DFT results

r2SCAN+rVV10 gives the reaction Si3H8(g) → Si2H5* + SiH3* (dissociative adsorption) at the two atoms of the upper terrace's last dimer (bare Si and bare Si) on 2×1-reconstructed Si(001) with rebonded SB steps, otherwise H-terminated (surface supercell of 4.73 nm²) (remark: not checked against measurements) an adsorption energy before reaction (negative if bound) of -0.45 eV and a reaction energy (from the separated reactants to the product) of -2.61 eV.
r2SCAN+rVV10 predicts that the reaction O-MoCl4* + iPrOH → O-MoCl3(OiPr)* + HCl (co-reactant's ligand exchange; following O-H* + MoCl5 → O-MoCl4* + HCl; the grafted Mo is bonded to one O of the surface) on α-cristobalite SiO2(101) terminated by 4.9 non-geminal single silanol groups per nm² (surface supercell of 1.63 nm²) (remark: not checked against measurements) has an adsorption energy before reaction (negative if bound) of -1.26 eV, a reaction energy (from the separated reactants to the separated products) of 0.03 eV, a reaction energy (from the separated reactants to the separated products, at the best site found) of -0.63 eV, a reaction energy (from the separated reactants to the adsorbed products, before desorption) of -0.45 eV and a desorption energy of the gaseous product of 0.48 eV.